| Crystal | System | Functional | Remark | Harmonic wavenumber [cm-1] | Harmonic wavenumber with D in place of H [cm-1] |
|---|---|---|---|---|---|
| α-cristobalite SiO$_2$(101) surface with 4.9 single silanol groups per nm² | band of the Si-O stretch of OH bonded to Hf and Si (one mode per cell) at the reacting site before the step O-HfCl3* + Me2NNH2 → O-HfCl2(NHNMe2)* + HCl (earlier: HfCl4 binds at O-H and loses Cl as HCl), cell covering 1.6 square nanometres | r2SCAN+rVV10 | such values missed their lab check in r2SCAN+rVV10; less sure, as it couples to atoms that were held | 829 | 809 |